Computed values

| compound | case | functional | remark | result |
|---|---|---|---|---|
| bare, unpassivated (-111) surface of the monoclinic polymorph of ZrO2 | Si atom (bonded to 2 H and 2 N, and to O of the surface) of intact adsorbed SiH2(NHtBu)2, surface coverage 0.75 nm⁻² | r²SCAN ΔSCF on r²SCAN+rVV10 geometries | not checked against measurements | core-level Si 2p3/2 binding-energy shift (relative to Si bonded to 2 H and 2 N in gaseous SiH2(NHtBu)2) 0.28 eV; initial-state part of the Si 2p3/2 shift (relative to Si bonded to 2 H and 2 N in gaseous SiH2(NHtBu)2) 1.74 eV; final-state (screening) part of the Si 2p3/2 shift (relative to Si bonded to 2 H and 2 N in gaseous SiH2(NHtBu)2) -1.46 eV |
| bare wurtzite ZnO(10-10) | Si atom (in C4H12NSi; bonded to 2 H and N, and to O of the surface) of the adsorbed product of the step SiH2(NEt2)2 → SiH2(NEt2)* + NEt2*, coverage 0.75 per nm² | r²SCAN ΔSCF on r²SCAN+rVV10 geometries | not checked against measurements; the product may have lower forms | Si 2p3/2 core-level binding-energy shift relative to Si bonded to 2 H and 2 N in gaseous SiH2(NEt2)2 0.80 eV; initial-state part of the Si 2p3/2 shift (relative to Si bonded to 2 H and 2 N in gaseous SiH2(NEt2)2) 1.93 eV; final-state (screening) part of the Si 2p3/2 shift (relative to Si bonded to 2 H and 2 N in gaseous SiH2(NEt2)2) -1.13 eV |
| clean (10-10) surface of AlN | Si atom (in C6H16NSi; bonded to 2 H and N, and to N of the surface) of reacted SiH3(NiPr2) (split into C6H16NSi (on Al and N) and H (on Al)), surface coverage 1.08 nm⁻² | PBEsol ΔSCF on r²SCAN+rVV10 geometries | not checked against measurements; other products may be lower | ΔBE(Si 2p3/2) vs. Si bonded to 3 H and N in SiH3(NiPr2)(g) 0.01 eV |
| clean (111) surface of Cu2O | Si atom (in SiH3; bonded to 3 H, and to 3 Cu of the surface) of reacted Si2H6 (split into SiH3 (on Cu and O) and SiH3 (on Cu)), surface coverage 0.81 nm⁻² | PBEsol ΔSCF on r²SCAN+rVV10 geometries | not checked against measurements; another termination may be more stable; the surface is metastable, as it has a lower form; includes a rearrangement of the slab; other products may be lower | BE(Si 2p3/2) − BE(Si 2p3/2, Si bonded to 3 H and Si in Si2H6 gas) -1.19 eV |